Calculated properties

Within GFN1-xTB (tight binding), Al6NAs5 in P3m1 (remark: doubtful: the cell is unstable against strain in DFT) is found to have a bulk modulus B$_0$ of 70 GPa. Within SevenNet-l3i5 (machine-learned potential), LuTiSi2O7 in C2/c is found to have a bulk modulus B$_0$ of 152 GPa.